- Al6P2As3Sb (Pmm2), neutral As vacancy (site 2 of 3), 24-atom cell, from the pure elements: r²SCAN+D3(BJ)-ATM formation enthalpy 4.36 eV